{"compound": "InGaSeTe", "space_group": "Cm", "system": "+1.5% biaxial strain in the (100) plane", "method": "PET-OMAD-S+D3(BJ) (machine-learned potential)", "total energy per atom referenced to zero strain [meV per atom]": 2.989, "mean in-plane normal stress in the tension-positive convention [GPa]": 1.150}
{"compound": "ZrS2", "system": "isolated sheet", "method": "MS2", "ionisation energy [eV]": 6.74}
{"compound": "TiV3O8", "space_group": "Pmm2", "method": "SevenNet-0 (machine-learned potential)", "average volume per atom [Å3/atom]": 10.5}
{"compound": "P2FeGaO6", "space_group": "No. 160", "method": "DFT-PBEsol", "crystal density [g/cc]": 3.724, "average distance from each atom to its closest neighbor [angstrom]": 1.701, "a-axis length [angstrom]": 5.395, "lattice parameter c [angstrom]": 15.04, "average distance from the P site to its 3 nearest neighbors [angstrom]": 1.654}
{"compound": "InGaAl2N4", "space_group": "Pm", "method": "DFT-PBEsol", "shortest N–neighbor distance in the first coordination shell [angstrom]": 1.864, "largest N–ligand distance in the first coordination shell [angstrom]": 2.155}
{"compound": "Co2NiSi6", "space_group": "P-3m1", "system": "+1.8% shear strain between [1-100] and [11-20]", "method": "DFT-PBE", "mean density of states in a window of roughly ±0.2 eV centred on E_F [states/eV per atom]": 0.237, "total energy per atom referenced to zero strain [meV per atom]": 0.939, "shear stress component [GPa]": 1.386}
{"compound": "rock-salt ZnO", "space_group": "Fm-3m", "system": "-2% biaxial strain in the (110) plane", "method": "DFT-PBEsol", "total energy per atom referenced to zero strain [meV per atom]": 8.146, "mean in-plane normal stress in the tension-positive convention [GPa]": -6.075}
{"compound": "IrCu", "space_group": "P4/mmm", "method": "DFT-PBE", "remark": "doubtful: it includes the strain energy of another functional's geometry", "formation enthalpy [eV per atom]": 0.30}
{"compound": "ordered Hf0.5Zr0.5O2", "space_group": "No. 7", "system": "at 4 GPa", "method": "PET-OMAD-S (machine-learned potential)", "average volume per atom [Å3/atom]": 11.1}
{"compound": "LuScAl4O8", "space_group": "C2/m", "system": "on the lattice of LuScFe4O8", "method": "HSEsol", "calculated E_g [eV]": 0.00}
{"compound": "Ge2SiN4", "space_group": "No. 9", "system": "-3% uniaxial strain along [010]", "method": "DFT-r2SCAN", "remark": "doubtful", "orientationally averaged effective hole mass (harmonic average) [m_0]": 1.326}
{"compound": "Tl2HgTe4", "space_group": "No. 82", "method": "DFT-r2SCAN", "average volume per atom [Å3/atom]": 37.1}
{"compound": "Na2NbPO6", "space_group": "R32", "method": "PBE0", "calculated E_g [eV]": 4.27}
{"compound": "SnAl3", "space_group": "No. 139", "method": "AM05", "remark": "doubtful: it includes the strain energy of another functional's geometry", "formation enthalpy [eV per atom]": 0.14}
{"compound": "BiAuMg", "space_group": "No. 129", "method": "PBE+D4", "mean density of states in a window of roughly ±0.2 eV centred on E_F [states/eV per atom]": 0.299}
{"compound": "rutile WO2", "space_group": "P42/mnm", "method": "DFT-r2SCAN", "frequency of the lowest Γ-point optical mode (negative values denote imaginary frequencies) [1/cm]": 131.8}
{"compound": "GeSc2SeTe3", "space_group": "No. 44", "method": "DFT-PBE", "average volume per atom [Å3/atom]": 28.1}
{"compound": "Al11Ta2Ti3", "space_group": "No. 99", "method": "DFT-r2SCAN", "remark": "doubtful: it includes the strain energy of another functional's geometry", "formation enthalpy [eV per atom]": -0.40}
{"compound": "NaCl-type NaI", "system": "-1.2% biaxial strain in the (001) plane", "method": "DFT-PBEsol", "frequency of the lowest Γ-point optical mode (negative values denote imaginary frequencies) [1/cm]": 113.8, "⟨ε_∞⟩": 3.518, "zero-frequency electronic refractive index (directional average)": 1.876, "optical birefringence (extraordinary minus ordinary)": 0.000, "experiment": "unstrained NaI (Fm-3m): refractive index = 1.73 (extrapolated to infinite wavelength); unstrained NaI (NaCl type, Fm-3m): electronic permittivity = 2.91"}
{"compound": "WMoS4", "space_group": "P-6m2", "system": "at 1.5 GPa", "method": "DFT (LDA)", "frequency of the lowest Γ-point optical mode (negative values denote imaginary frequencies) [1/cm]": 38.22}
{"compound": "CoMnZr2Se2", "space_group": "No. 160", "system": "-1% biaxial strain in the (0001) plane", "method": "DFT-PBE", "remark": "doubtful", "mean density of states in a window of roughly ±0.2 eV centred on E_F [states/eV per atom]": 0.054}
{"compound": "PbCdAs2", "space_group": "No. 115", "system": "at 2 GPa", "method": "SCAN", "remark": "doubtful", "mean density of states in a window of roughly ±0.2 eV centred on E_F [states/eV per atom]": 0.120}
{"compound": "TiO2", "space_group": "No. 154", "system": "-1.6% uniaxial strain along [1-100]", "method": "RPBE", "calculated E_g [eV]": 3.48, "experiment": "unstrained TiO2 (phase not stated): band gap = 3.2 eV (pure)"}
{"compound": "Sr2CaOsO6", "space_group": "Fm-3m", "method": "DFT-PBEsol", "calculated E_g [eV]": 0.00}
{"compound": "ordered Sn0.5Ge0.5O", "space_group": "No. 129", "system": "+1% uniaxial strain along [110]", "method": "optB88-vdW", "average volume per atom [Å3/atom]": 17.3}
{"compound": "ordered Si0.5Ge0.5", "space_group": "No. 8", "method": "DFT-PBEsol", "remark": "doubtful", "CBM effective mass [m_0]": 0.24}
{"compound": "ZnPbTe2", "space_group": "No. 115", "method": "DFT-PBEsol", "crystal density [g/cc]": 6.119, "average distance from each atom to its closest neighbor [angstrom]": 2.765, "a-axis length [angstrom]": 4.481, "lattice parameter c [angstrom]": 7.132, "average distance from the Pb site to its 4 nearest neighbors [angstrom]": 3.102}
{"compound": "K2OsH5Br", "space_group": "I4mm", "method": "DFT-HSE06", "remark": "not the ground state", "magnetization M [μB per atom]": 0.22}
{"compound": "GeS2-II", "method": "DFT-PBEsol", "orientationally averaged effective hole mass (harmonic average) [m_0]": 0.573}
{"compound": "TiPbO3", "space_group": "No. 160", "method": "GW (G0W0@PBE)", "calculated E_g [eV]": 3.63}
{"compound": "ZrSi5N8", "space_group": "No. 82", "system": "+0.75% biaxial strain in the (001) plane", "method": "GFN1-xTB (tight binding)", "average volume per atom [Å3/atom]": 11.1}
{"compound": "GaNiCsF6", "space_group": "No. 74", "method": "PBE+U", "a-axis length [angstrom]": 7.339, "cell parameter along the b axis [angstrom]": 7.419, "lattice parameter c [angstrom]": 10.41}